Simulation summary

| Formula | Symmetry | System | Theory | Remark | Result |
|---|---|---|---|---|---|
| Si8CGe7 | Pmm2 | Ga substituting for Si (site 4 of 6), 1 in 16 | r²SCAN | - | calculated energy gap between occupied and unoccupied states 0.000 eV |
| Mg2C3 | C2/m | P substituting for C (5-fold site), 1 in 24 | HSE | - | calculated energy gap between occupied and unoccupied states 0.000 eV |
| trigonal BaPbOsO₆ | #149 | neutral lead interstitial, 27-atom cell | r²SCAN | - | calculated energy gap between occupied and unoccupied states 0.328 eV |
| rhombohedral MgRhF₆ | #148 | - | HSEsol | - | calculated energy gap between occupied and unoccupied states 2.055 eV; maximum spin magnetic moment on a single atom 0.783 μ_B |
| cubic Ti₃InN | #221 | calcium-for-indium substitution, 1 in 8 | GGA-PBEsol | doubtful: the moment doesn't fit the electron count, so bands are partly filled on this k-mesh | calculated energy gap between occupied and unoccupied states 0.000 eV |
| β-tin telluride | - | - | r2SCANh | doubtful | calculated energy gap between occupied and unoccupied states 0.164 eV |
| monoclinic LiCoPO₄ (lithium cobalt phosphate) | #15 | neutral phosphorus on the cobalt site, 42-atom cell | r²SCAN | - | calculated energy gap between occupied and unoccupied states 0.000 eV |
| Bi2Sb4STe8 | P1 | - | rVV10 | - | calculated energy gap between occupied and unoccupied states 0.000 eV |
| HfPt2S3Se3 | P3m1 | P substituting for S (site 1 of 3), 1 in 12 | HSE06+D3(BJ) | - | calculated energy gap between occupied and unoccupied states 0.000 eV |
| monoclinic CsRbTe₃ | #9 | arsenic-for-tellurium substitution (5-fold site), 1 in 18 | GGA-PBEsol | - | calculated energy gap between occupied and unoccupied states 0.151 eV |
| Ga3SiCN3 | Pm | neutral Si interstitial, 32-atom cell | GGA-PBEsol | - | calculated energy gap between occupied and unoccupied states 0.537 eV |
| kesterite-type Cu₂ZnGeTe₄ | - | - | GGA-PBEsol | - | calculated energy gap between occupied and unoccupied states 0.000 eV |